DFT results

HfZrSnC [P63mc]
functional: DFT (r2SCAN)
density of states at the Fermi level with spin-orbit coupling: 0.40 per eV per atom

La$_2$PuO$_6$ [Immm]
functional: r²SCAN shifted to the HSE06 gap
a-axis refractive index at 589 nm: 2.68
index of refraction along b at a wavelength of 589 nm: 2.65
n$_c$(589 nm): 2.79

Co$_2$GeF$_8$ [P$\bar{1}$]
functional: r²SCAN+U
number of electrons in occupied 2p states per F atom: 5.7
F 2p-band center vs. VBM (occupied states): -3.86 eV

Sr$_3$Mg$_7$Ge$_4$ [C2/m]
functional: DFT (r2SCAN)
interband part of Im ε(ω) at a photon energy of 3 eV: 18
interband part of Im ε(ω) at a photon energy of 5 eV: 4.7